DFT results

Crystal & Case & Functional & Remark & Binding energy (positive if bound) relative to interstitial F 4.7 Å into the amorphous SiO2, Fermi level at the CBM of amorphous Al2O3 [eV] \\
\hline
O vacancy with added F near the amorphous Al2O3/amorphous SiO2 interface & at a depth of 1.2 Å in amorphous Al2O3 from interface 2 & hybrid DFT (HSE06) & one site in one model; not checked against measurements & -1.74 \\